compound	system	theory	Wiberg bond order (WBO) of the aluminum–nitrogen bond to the leaving group	net atomic charge of the aluminum centre from intrinsic atomic orbitals [e]	IAO-derived partial atomic charge on the N being displaced [e]	Wiberg index for the partially formed Al-F bond
first transition state in AlN etching by aqueous HF with H3O⁺, modeled as Al-N bond breaking in the AlF2(H2O)-NHAl(OH)2(H2O) cluster	3 further explicit waters, etchant at 1 mol/L, its parts already together, a path on which the metal first binds the new group; at this point: Al-F forms and H transfer	ωB97M-V/SMD//B3LYP-D4	0.48	1.58	-1.04	0.13